According to r2SCAN+rVV10, monoclinic Na2U3Se8 (C2/m, No. 12) has an average atomic basin volume of sodium from Bader analysis of 10.7 Å³, an average atomic basin volume of uranium from Bader analysis of 20.2 Å³ and an average atomic basin volume of selenium from Bader analysis of 39.2 Å³.

According to r²SCAN, monoclinic NaGaP (C2/m, No. 12) has an average atomic basin volume of sodium from Bader analysis of 10.3 Å³, an average atomic basin volume of gallium from Bader analysis of 18.2 Å³ and an average atomic basin volume of phosphorus from Bader analysis of 35.5 Å³.

At the r2SCAN+rVV10 level, Tl2Y2HfSe6 (C2/m) shows an average atomic basin volume of thallium from Bader analysis of 31.5 Å³, an average atomic basin volume of yttrium from Bader analysis of 15.1 Å³, an average atomic basin volume of hafnium from Bader analysis of 13.4 Å³ and an average atomic basin volume of selenium from Bader analysis of 35.0 Å³.

According to r²SCAN, hexagonal RbNa6Hg4 (P-6m2, No. 187) has an average atomic basin volume of rubidium from Bader analysis of 37.0 Å³, an average atomic basin volume of sodium from Bader analysis of 12.5 Å³ and an average atomic basin volume of mercury from Bader analysis of 57.6 Å³.

At the r²SCAN level, SnP3 (R-3m) shows an average atomic basin volume of tin from Bader analysis of 21.2 Å³ and an average atomic basin volume of phosphorus from Bader analysis of 21.3 Å³.

At the r²SCAN level, orthorhombic VMn6Al5 (Immm, No. 71) shows an average atomic basin volume of vanadium from Bader analysis of 11.9 Å³, an average atomic basin volume of manganese from Bader analysis of 15.9 Å³ and an average atomic basin volume of aluminum from Bader analysis of 12.1 Å³.

According to r2SCAN+rVV10, orthorhombic RbPbI3 (Pnma, No. 62) has an average atomic basin volume of rubidium from Bader analysis of 30.3 Å³, an average atomic basin volume of lead from Bader analysis of 26.9 Å³ and an average atomic basin volume of iodine from Bader analysis of 51.5 Å³.

According to r2SCAN+rVV10, orthorhombic CaBi2S4 (Pnma, No. 62) has an average atomic basin volume of calcium from Bader analysis of 13.9 Å³, an average atomic basin volume of bismuth from Bader analysis of 22.1 Å³ and an average atomic basin volume of sulfur from Bader analysis of 29.4 Å³.

According to r²SCAN, triclinic Na2PdSnF8 (P-1, No. 2) has an average atomic basin volume of sodium from Bader analysis of 8.4 Å³, an average atomic basin volume of palladium from Bader analysis of 18.6 Å³, an average atomic basin volume of tin from Bader analysis of 9.3 Å³ and an average atomic basin volume of fluorine from Bader analysis of 15.8 Å³.

According to r²SCAN, tetragonal Sr2PtO4 (I4_1/acd, No. 142) has an average atomic basin volume of strontium from Bader analysis of 16.5 Å³, an average atomic basin volume of platinum from Bader analysis of 12.2 Å³ and an average atomic basin volume of oxygen from Bader analysis of 13.2 Å³.

According to r²SCAN, monoclinic Ba2Zn2Al3 (C2/m, No. 12) has an average atomic basin volume of barium from Bader analysis of 31.9 Å³, an average atomic basin volume of zinc from Bader analysis of 29.5 Å³ and an average atomic basin volume of aluminum from Bader analysis of 24.2 Å³.

At the r²SCAN level, Y4ZnSe3 (I4/mmm) shows an average atomic basin volume of yttrium from Bader analysis of 16.6 Å³, an average atomic basin volume of zinc from Bader analysis of 32.8 Å³ and an average atomic basin volume of selenium from Bader analysis of 31.7 Å³.

According to r²SCAN, orthorhombic Zr4CuC2 (Cmcm, No. 63) has an average atomic basin volume of zirconium from Bader analysis of 14.7 Å³, an average atomic basin volume of copper from Bader analysis of 23.1 Å³ and an average atomic basin volume of carbon from Bader analysis of 15.4 Å³.

According to r²SCAN, tetragonal Ba2Zn3InGe4 (P-4m2, No. 115) has an average atomic basin volume of barium from Bader analysis of 26.1 Å³, an average atomic basin volume of zinc from Bader analysis of 17.3 Å³, an average atomic basin volume of indium from Bader analysis of 22.6 Å³ and an average atomic basin volume of germanium from Bader analysis of 25.3 Å³.

According to r2SCAN+U+rVV10, orthorhombic TiOF (Pmmn, No. 59) has an average atomic basin volume of titanium from Bader analysis of 8.4 Å³, an average atomic basin volume of oxygen from Bader analysis of 12.3 Å³ and an average atomic basin volume of fluorine from Bader analysis of 13.1 Å³.

At the r²SCAN level, orthorhombic MgPt3 (Cmmm, No. 65) shows an average atomic basin volume of magnesium from Bader analysis of 5.1 Å³ and an average atomic basin volume of platinum from Bader analysis of 18.6 Å³.

According to r²SCAN, hexagonal Sm5Ge3C (P6_3/mcm, No. 193) has an average atomic basin volume of samarium from Bader analysis of 20.1 Å³, an average atomic basin volume of germanium from Bader analysis of 33.4 Å³ and an average atomic basin volume of carbon from Bader analysis of 17.7 Å³.

At the r2SCAN+rVV10 level, orthorhombic Cs2CdBr3Cl (Immm, No. 71) shows an average atomic basin volume of cesium from Bader analysis of 39.0 Å³, an average atomic basin volume of cadmium from Bader analysis of 16.2 Å³, an average atomic basin volume of bromine from Bader analysis of 40.5 Å³ and an average atomic basin volume of chlorine from Bader analysis of 30.1 Å³.

According to r²SCAN, orthorhombic Am2PN4 (Pnma, No. 62) has an average atomic basin volume of americium from Bader analysis of 16.8 Å³, an average atomic basin volume of phosphorus from Bader analysis of 3.2 Å³ and an average atomic basin volume of nitrogen from Bader analysis of 12.8 Å³.

According to r²SCAN, monoclinic ErMoB3 (P2_1/m, No. 11) has an average atomic basin volume of erbium from Bader analysis of 14.5 Å³, an average atomic basin volume of molybdenum from Bader analysis of 14.2 Å³ and an average atomic basin volume of boron from Bader analysis of 9.2 Å³.

At the r²SCAN level, Zr6RuSn2 (P-62m) shows an average atomic basin volume of zirconium from Bader analysis of 18.2 Å³, an average atomic basin volume of ruthenium from Bader analysis of 26.9 Å³ and an average atomic basin volume of tin from Bader analysis of 30.5 Å³.

According to r2SCAN+rVV10, monoclinic Mn2PaSe6 (C2/m, No. 12) has an average atomic basin volume of manganese from Bader analysis of 11.0 Å³, an average atomic basin volume of protactinium from Bader analysis of 19.5 Å³ and an average atomic basin volume of selenium from Bader analysis of 29.7 Å³.

According to r2SCAN+rVV10, Sr2ICl3 (Amm2) has an average atomic basin volume of strontium from Bader analysis of 19.6 Å³, an average atomic basin volume of iodine from Bader analysis of 57.0 Å³ and an average atomic basin volume of chlorine from Bader analysis of 38.6 Å³.

According to r²SCAN, hexagonal Ca3CuIn3Si2 (P-62m, No. 189) has an average atomic basin volume of calcium from Bader analysis of 14.2 Å³, an average atomic basin volume of copper from Bader analysis of 20.6 Å³, an average atomic basin volume of indium from Bader analysis of 25.9 Å³ and an average atomic basin volume of silicon from Bader analysis of 30.5 Å³.

According to r2SCAN+U, PaZrMoO6 (P-31c) has an average atomic basin volume of protactinium from Bader analysis of 15.8 Å³, an average atomic basin volume of zirconium from Bader analysis of 10.2 Å³, an average atomic basin volume of molybdenum from Bader analysis of 13.5 Å³ and an average atomic basin volume of oxygen from Bader analysis of 13.2 Å³.

According to r2SCAN+rVV10, rhombohedral K4Ce3AcSe8 (R-3m, No. 166) has an average atomic basin volume of potassium from Bader analysis of 21.8 Å³, an average atomic basin volume of cerium from Bader analysis of 21.7 Å³, an average atomic basin volume of actinium from Bader analysis of 25.6 Å³ and an average atomic basin volume of selenium from Bader analysis of 41.4 Å³.

At the r²SCAN level, trigonal V3CrGa2N2 (P3m1, No. 156) shows an average atomic basin volume of vanadium from Bader analysis of 9.8 Å³, an average atomic basin volume of chromium from Bader analysis of 9.9 Å³, an average atomic basin volume of gallium from Bader analysis of 17.3 Å³ and an average atomic basin volume of nitrogen from Bader analysis of 9.7 Å³.

At the r²SCAN level, tetragonal SrRu4Sn6 (I-42m, No. 121) shows an average atomic basin volume of strontium from Bader analysis of 18.6 Å³, an average atomic basin volume of ruthenium from Bader analysis of 19.9 Å³ and an average atomic basin volume of tin from Bader analysis of 23.2 Å³.

At the r²SCAN level, rhombohedral Zr4P3S (R-3m, No. 166) shows an average atomic basin volume of zirconium from Bader analysis of 13.8 Å³, an average atomic basin volume of phosphorus from Bader analysis of 23.2 Å³ and an average atomic basin volume of sulfur from Bader analysis of 23.9 Å³.

At the r²SCAN level, cubic PtSiS (P2_13, No. 198) shows an average atomic basin volume of platinum from Bader analysis of 21.5 Å³, an average atomic basin volume of silicon from Bader analysis of 9.1 Å³ and an average atomic basin volume of sulfur from Bader analysis of 18.4 Å³.

According to r²SCAN, orthorhombic CaNpS3 (Pnma, No. 62) has an average atomic basin volume of calcium from Bader analysis of 13.6 Å³, an average atomic basin volume of neptunium from Bader analysis of 18.8 Å³ and an average atomic basin volume of sulfur from Bader analysis of 27.3 Å³.

At the r2SCAN+rVV10 level, tetragonal Ba5Bi2O2 (P4/mmm, No. 123) shows an average atomic basin volume of barium from Bader analysis of 29.0 Å³, an average atomic basin volume of bismuth from Bader analysis of 60.4 Å³ and an average atomic basin volume of oxygen from Bader analysis of 19.5 Å³.